PbFe2TiO6 in R3 by SevenNet-l3i5 (machine-learned potential) → lowest optical phonon frequency at Γ (imaginary shown as negative) 79.20 1/cm
CaAg2O2 in I4_1/amd by PBEsol → lowest optical phonon frequency at Γ (imaginary shown as negative) -131.2 1/cm, mean high-frequency relative permittivity 6.723, mean long-wavelength refractive index 2.593
FeCoNi2Si8 in P4mm by PET-OMat-S (machine-learned potential) → lowest optical phonon frequency at Γ (imaginary shown as negative) 99.66 1/cm
LiZnF3 in Cmcm by PET-MAD-S 1.6 (machine-learned potential) → lowest optical phonon frequency at Γ (imaginary shown as negative) -112.8 1/cm
W2CGe in P6_3/mmc by PBEsol → lowest optical phonon frequency at Γ (imaginary shown as negative) 54.89 1/cm
Ag2WO4 in Fd-3m by SevenNet-l3i5 (machine-learned potential) → lowest optical phonon frequency at Γ (imaginary shown as negative) 49.00 1/cm
AlBN2 in Cm by PBE → lowest optical phonon frequency at Γ (imaginary shown as negative) 123.6 1/cm, mean high-frequency relative permittivity 5.128, mean long-wavelength refractive index 2.264
ordered Cd0.5Hg0.5Se0.5Te0.5 in P3m1 by revPBE+D3(BJ) → lowest optical phonon frequency at Γ (imaginary shown as negative) 11.65 1/cm
ordered Cd0.5Zn0.5Te in P3m1, under uniaxial strain of -2% in the [11-20] direction by PBE → lowest optical phonon frequency at Γ (imaginary shown as negative) 30.57 1/cm
ordered Mg0.5Hg0.5I2 in P-4m2 by PBE+D3(BJ) → lowest optical phonon frequency at Γ (imaginary shown as negative) 15.65 1/cm
Ca6BiPbN2 in Fm-3m by PBEsol → lowest optical phonon frequency at Γ (imaginary shown as negative) 70.13 1/cm
InAsNi2O6 in R3, with the lattice vectors of InSbNi2O6 by PBEsol → lowest optical phonon frequency at Γ (imaginary shown as negative) 132.7 1/cm
HfPtSi in F-43m by r2SCAN → lowest optical phonon frequency at Γ (imaginary shown as negative) 183.5 1/cm
TiRuIrAl in P4mm, +3.6% biaxial strain in the (110) plane by PBE → lowest optical phonon frequency at Γ (imaginary shown as negative) 112.5 1/cm
HfTaVC3 in C2/c by PET-MAD-S 1.6 (machine-learned potential) → lowest optical phonon frequency at Γ (imaginary shown as negative) 72.77 1/cm
ordered Cd0.5Zn0.5O in R3m, +1% biaxial strain in (11-20), no Poisson relaxation by PBE+D4 → lowest optical phonon frequency at Γ (imaginary shown as negative) 58.87 1/cm
ordered Ge0.75Si0.25O2 in R-3, +2.4% biaxial strain in (0001), no Poisson relaxation by PBEsol → lowest optical phonon frequency at Γ (imaginary shown as negative) 169.2 1/cm
ordered PbTi0.5Hf0.5O3 in I4mm by PBEsol → lowest optical phonon frequency at Γ (imaginary shown as negative) -34.05 1/cm, mean high-frequency relative permittivity 6.908, mean long-wavelength refractive index 2.628, double refraction (ne − no) -0.055
VSi3C4 in P3m1 by PET-OMat-S (machine-learned potential) → lowest optical phonon frequency at Γ (imaginary shown as negative) 119.8 1/cm
hcp Pd by PBEsol → lowest optical phonon frequency at Γ (imaginary shown as negative) 73.05 1/cm
Rb2TaNbO6 in Pm by MACE-MPA-0+D3(BJ) (machine-learned potential) → lowest optical phonon frequency at Γ (imaginary shown as negative) -97.69 1/cm
rock-salt LiCl in Fm-3m, biaxially strained by +1% in the (001) plane by PET-MAD-S 1.6 (machine-learned potential) → lowest optical phonon frequency at Γ (imaginary shown as negative) 166.3 1/cm
CaMgSi in Pnma, under uniaxial strain of +1.6% in the [001] direction by PET-OMat-S+D3(BJ) (machine-learned potential) → lowest optical phonon frequency at Γ (imaginary shown as negative) 119.3 1/cm
zinc-blende GeC in F-43m, +3% biaxial strain in (001), no Poisson relaxation by PBEsol → lowest optical phonon frequency at Γ (imaginary shown as negative) 617.3 1/cm, mean high-frequency relative permittivity 8.440, mean long-wavelength refractive index 2.905, double refraction (ne − no) -0.046